monoclinic Mn5Rh2 in C2/m / r2SCAN / net magnetic moment μ: 0.0 μ_B/atom
orthorhombic Sr2LaGaO5 in Fmmm / r2SCAN / net magnetic moment μ: 0.0 μ_B/atom